DFT results

Q: What does HSE06 give for a neutral In vacancy in Nb5In [P4/mmm] (24-atom cell)?
A: The density of states within about 0.4 eV of the Fermi level is 0.736 states/eV per atom.

Task: estimate the EV93 result for Ca at the K position (12-fold site) in tetragonal tetrapotassium decachloro-μ-oxodiruthenate [I4/mmm, #139] (25% Ca substitution).
Answer: net spin moment of the cell 1 μB and largest spin moment on one atom 0.342 μB

Q: What does r2SCAN give for orthorhombic Ti3VC3(001) surface [Cmcm, #63] (film thickness 8.6 Å)?
A: The density of states within about 0.2 eV of the Fermi level is 0.460 states/eV per atom.

Q: What does HSE06 give for the (10-10) surface of Sc2Pd3Al [P-3m1] (11.7 Å film) (remark: doubtful: it includes the strain energy of another functional's geometry)?
A: The surface energy is 1.51 J/m².

Task: estimate the PET-OMat-S (machine-learned potential) result for a neutral missing Ga atom in tetragonal SrRh2Ga2 [I4/mmm, #139] (relative to the pure elements, supercell of 25 atoms).
Answer: formation energy 2.71 eV

Q: What does LDA give for Al at the Ni position in tetragonal MoNi2Cu [P4/mmm, #123] (substitution level 1/16)?
A: The density of states within about 0.4 eV of the Fermi level is 0.734 states/eV per atom.

Q: What does AK13 give for C substituting for O (next to 3 Al) in MgAl2O4 [Cmcm] (4.17% C)?
A: The calculated gap between filled and empty levels is 2.120 eV.

Q: What does r2SCAN give for monoclinic Zn7S3TeSe3 [Cm, #8]?
A: The volume is 22.1 Å³ per atom.

Q: What does PBEsol give for orthorhombic Nb4MnFe5Al2 [Amm2, #38]?
A: The calculated band gap is 0.00 eV.

Q: What does r2SCAN give for In at the Au position (14-fold site) in rhombohedral Ca3Au4Sn [R-3m, #166] (substitution level 1/16)?
A: The density of states within about 0.4 eV of the Fermi level is 0.375 states/eV per atom.

Q: What does HSE06 give for Au at the Cu position in tetragonal Sc4AgCu [P4/mmm, #123] (substitution level 1/4)?
A: The substitution energy is -1.30 eV.

Q: What does LDA give for a neutral Nb-on-W antisite defect (next to 2 Nb and 6 Ta) in orthorhombic Ta2NbW3 [Cmmm, #65] (relative to the pure elements, supercell of 36 atoms) (remark: doubtful: it includes the strain energy of another functional's geometry)?
A: The formation energy is 0.11 eV.

Q: What does PBEsol give for monoclinic ordered Zr0.5Ti0.5MoC2 [C2/m, #12]?
A: The formation energy is -0.50 eV per atom.

Q: What does HSE06 give for rhombohedral Ca4RhAu3(10-10) surface [R-3m, #166] (film thickness 5.7 Å)?
A: The work function is 2.88 eV.

Task: estimate the PET-OMAD-S+D3(BJ) (machine-learned potential) result for orthorhombic Mg2GaPN4 [Pmn2_1, #31].
Answer: volume 10.8 Å³ per atom

Q: What does HSE06 give for monoclinic MnCu2Zn6(100) surface [C2/m, #12] (film thickness 10.5 Å) (remark: not the ground state)?
A: The calculated band gap is 0.00 eV.

Task: estimate the MACE-MPA-0 (machine-learned potential) result for Ge substituting for In in In2Al3P5 [C2] (1 in 6).
Answer: substitution energy 0.96 eV

Q: What does r2SCAN+D3(BJ) give for trigonal ordered In0.5Ga0.5P0.5Sb0.5 [P3m1, #156]?
A: The density of states within about 0.2 eV of the Fermi level is 0.112 states/eV per atom.

Q: What does LDA give for rhombohedral SrCaPtAl(11-20) surface [R3m, #160] (film thickness 8.6 Å) (remark: doubtful)?
A: The density of states within about 0.2 eV of the Fermi level is 0.742 states/eV per atom.

Task: estimate the HSE06 result for orthorhombic Mn2FePdNi8 [Amm2, #38] (remark: doubtful: the cells may be in different spin or electronic states, so their differences needn't come from the stated change).
Answer: density of states within about 0.4 eV of the Fermi level 0.227 states/eV per atom, spin polarisation near the Fermi level -0.88 % and largest spin moment on one atom 3.996 μB

Q: What does WC give for Lu at the Y position in hexagonal MgYCu [P-62m, #189] (16.7% Lu substitution)?
A: The density of states within about 0.4 eV of the Fermi level is 0.828 states/eV per atom.

Task: estimate the GLLB-SC result for monoclinic Be2ZnCd2SSe4 [Cm, #8].
Answer: calculated band gap 2.74 eV

Q: What does PET-OMAD-S (machine-learned potential) give for a neutral missing Y atom (next to 3 Ga and 5 Zn) in rhombohedral Y4Zn3Ga [R-3m, #166] (relative to the pure elements, supercell of 32 atoms)?
A: The formation energy is 2.24 eV.

Task: estimate the HSE06 result for Sb at the S position (site 1 of 2) in rhombohedral ordered ZnS0.5Te0.5 [R3m, #160] (substitution level 1/8).
Answer: calculated widest gap near the Fermi level 1.375 eV and calculated gap between filled and empty levels 0.000 eV
In experiments on undoped ZnS0.5Te0.5 (alloy), the band gap is 2.36 eV.